DFT results

When YAlO3 (Imma) is calculated with r2SCAN+D3(BJ)-ATM (remark: doubtful), the hole mass (harmonic mean over directions) is 1.020 m_e.